{"formula": "HfZrO4", "sg": "Pc", "case": "C on O's site next to interstitial H, polar orthorhombic phase, Hf and Zr in alternate (001) planes, charge +1, at a 3-fold site of O, C1 symmetry, atom: the defect's H, with 1 C and 1 Hf as neighbours", "xc": "r²SCAN", "remark": "the structure may be metastable in r2SCAN", "valence angle ∠(C–H–Hf) [°]": 143}